When B3AlN3As (Cm) is calculated with RPA@r²SCAN, the heat of formation is -0.62 eV atom⁻¹.

We ran PBEsol on Hf5ZrC (Cm) and found that its K0 is 122 GPa.

We ran r2SCAN on Y4SnGe3 (Cm) and found that its average DOS within approximately ±0.4 eV of the Fermi level is 0.479 states/eV per atom, its max. Γ phonon freq. (computed cell) is 211.6 cm⁻¹ and its formation energy referenced to the Cmcm phases of YSn and YGe is 28.68 meV atom⁻¹.

We ran r2SCAN on Pt2AuZn (Pmm2) and found that its computed VBM–CBM gap is 0.00 eV.